Simulation summary

At the GGA-PBEsol level, Zr3Te (No. 82) shows a bulk modulus of 116 GPa.
At the GGA-PBEsol level, Magnéli phase V8O15 (under uniaxial strain of +2.25% in the [010] direction, other dimensions fixed) shows a density of states within about 0.4 eV of the Fermi level of 0.542 states/eV per atom, a spin polarisation near the Fermi level of 74.11 %, a largest spin moment on one atom of 1.128 μB, an energy relative to the unstrained cell of 5.900 meV/atom and a uniaxial stress, positive in tension of 8.357 GPa.
At the DFT-LDA level, K3AsP2 (C2/c) shows a computed band gap of 0.5 eV.
According to DFT-LDA, C10H8I2N2Pt (C2/c) (at 1 GPa) (remark: doubtful) has an electron effective mass of 2.30 m_e.
At the GGA-PBEsol level, Li2O (lithia) (No. 62) (+3% biaxial strain parallel to (100)) shows an electron effective mass of 0.76 m_e.
At the r²SCAN level, La2AsSe (No. 15) shows a density of 6.149 g/cm³, a mean distance to the nearest neighbour of 3.047 Å, a lattice constant a of 8.703 Å, a lattice constant b of 17.40 Å, a lattice constant c of 7.535 Å and a β of the conventional cell of 125.2 °.
According to HSE, MgHg2Be2Te5 (No. 44) has a computed smallest direct gap of 1.373 eV.
At the r²SCAN+rVV10 level, Sr2NiO3F (No. 129) shows a volume of 13 Å³/atom.